- BaCaCu2Si2 (P-3m1): r²SCAN daylight transmittance of a 10 nm film 45 %, hyperbolic window width 0.06 eV, interband ε_2 averaged over 800–2500 nm 19